DFT results

Al2Te3 (aluminum telluride) (Imm2) by PBEsol -> min. optical phonon freq. at Γ (imag. as negative) 32.74 cm-1, directionally averaged lattice thermal conductivity κL at 300 K 3.796 W/mK, isotropic average of the lattice thermal conductivity tensor at 300 K in the absence of isotopic disorder 3.904 W/mK
InAl2P2As (I-4m2) by MVS -> directional harmonic mean hole mass ⟨1/mh*⟩⁻¹ 0.336 mₑ
SnPd2Ti (I4/mmm) by HISS -> density of states N(E) averaged over approximately EF ± 0.2 eV 0.337 states/eV per atom, mean magnitude of the group velocity on the Fermi surface 3.860 10⁵ m/s
CoTiSi (P4/nmm) by LDA -> average volume per atom 12.7 Å³ per atom
Nb2Mg2S7 (C2/m) by PBEsol -> min. optical phonon freq. at Γ (imag. as negative) -113.9 cm-1
ordered In0.8Al0.2P0.8Sb0.2 (R3m) by MGGAC -> directional harmonic mean hole mass ⟨1/mh*⟩⁻¹ 0.317 mₑ
AuTiZr2 (P4/mmm) by EAM (force field) -> average volume per atom 20.9 Å³ per atom
Sn7Ge4Si (P3m1), (0001) in-plane biaxial strain of +1.6% by PBEsol -> average volume per atom 30.1 Å³ per atom
rock-salt barium oxide (Fm-3m), (001) in-plane biaxial strain of +1% by GLLB-SC -> theoretical energy band gap 4.55 eV [observed: unstrained BaO (rocksalt, Fm-3m): band gap 4.0 eV]
AgYBaS3 (Cmcm) by PET-OMAD-S (machine-learned potential) -> average volume per atom 23.4 Å³ per atom
PuCl3 (plutonium trichloride) (P6_3/m), (0001) in-plane biaxial strain of +3% by BLYP+U (remark: doubtful) -> theoretical energy band gap 0.00 eV
LiZnP (P63mc) by r2SCAN -> electron effective mass 0.23 mₑ
ZnAu2GeTe4 (I-4) by SCAN+rVV10 -> average volume per atom 28.6 Å³ per atom
ordered TaAs0.25P1.75 (P1) by MACE-MPA-0 (machine-learned potential) -> shear modulus (VRH average) 75.20 GPa, VRH Young's modulus 193.9 GPa, ω_max(Γ) of the simulation cell 356.8 cm-1, enthalpy of mixing ΔH_mix from the C2/m end members TaP2 and TaAs2 1.119 meV atom⁻¹, polycrystalline Poisson's ratio ν (Hill average) 0.290, longitudinal sound speed in the polycrystalline material 5.419 km s⁻¹
Ni4CaO8 (R-3m), -1.5% [0001] uniaxial strain, lateral dimensions fixed by PBEsol -> min. optical phonon freq. at Γ (imag. as negative) 141.7 cm-1
WLuBa2O6 (C2/m) by HISS (remark: doubtful: the cells may be in different spin or electronic states, so their differences needn't come from the stated change) -> density of states N(E) averaged over approximately EF ± 0.2 eV 0.260 states/eV per atom